{"formula": "Mg2BeP2", "sg": "P3m1", "xc": "r2SCAN", "hole effective mass (harmonic mean over directions) [m_0]": 0.451}
{"formula": "GaIrS", "sg": "No. 31", "xc": "r2SCAN", "hole effective mass (harmonic mean over directions) [m_0]": 0.336}
{"formula": "HfSr2Te4", "sg": "No. 55", "xc": "r2SCAN", "hole effective mass (harmonic mean over directions) [m_0]": 0.395}
{"formula": "ZnNa2GeSeS3", "sg": "No. 8", "xc": "r2SCAN", "remark": "doubtful", "hole effective mass (harmonic mean over directions) [m_0]": 1.044}
{"formula": "Ba2SrNBi", "sg": "No. 123", "xc": "HSE06", "remark": "doubtful: the gap is so narrow that the bands may be inverted", "hole effective mass (harmonic mean over directions) [m_0]": 0.238}
{"formula": "Zn2CsRbAsP", "sg": "No. 12", "xc": "PBEsol", "hole effective mass (harmonic mean over directions) [m_0]": 0.136, "Hill-averaged shear modulus GH [GPa]": 24.73, "E_Hill [GPa]": 60.43, "highest Gamma-point phonon wavenumber of the calculated cell [cm^-1]": 320.4, "RbCsZn2P2–RbCsZn2As2 mixing energy (P-3m1 endmembers as reference) [meV per atom]": 1.865, "polycrystalline Poisson's ratio ν (Hill average)": 0.222}
{"formula": "Ga2Cu2Te3S", "sg": "No. 5", "xc": "HSE12s", "hole effective mass (harmonic mean over directions) [m_0]": 0.297, "Hill-averaged shear modulus GH [GPa]": 28.64, "E_Hill [GPa]": 73.32, "highest Gamma-point phonon wavenumber of the calculated cell [cm^-1]": 317.9, "CuGaS2–CuGaTe2 mixing energy (I-42d endmembers as reference) [meV per atom]": 30.29, "polycrystalline Poisson's ratio ν (Hill average)": 0.280}
{"formula": "TlCdRhF6", "sg": "P312", "xc": "PBEsol", "remark": "doubtful: two programs disagree under PBEsol", "hole effective mass (harmonic mean over directions) [m_0]": 3.369}
{"formula": "GaInAl2Te2SeS", "sg": "No. 8", "xc": "LDA", "hole effective mass (harmonic mean over directions) [m_0]": 0.370, "In3GaTe2SeS–Al3GaTe2SeS mixing energy (Cm endmembers as reference) [meV per atom]": -9.261}
{"formula": "CdAlNO", "sg": "Pmc21", "xc": "r2SCAN+D3(BJ)-ATM", "hole effective mass (harmonic mean over directions) [m_0]": 1.062}
{"formula": "GaCd2AgSe4", "sg": "No. 121", "xc": "vdW-DF3-opt2", "hole effective mass (harmonic mean over directions) [m_0]": 0.119}
{"formula": "KLi2CuO2", "sg": "I4/mmm", "xc": "r2SCAN", "remark": "doubtful", "hole effective mass (harmonic mean over directions) [m_0]": 2.339}